1. HfNbW2C4 (Cmmm): TM E_form -0.37 eV per atom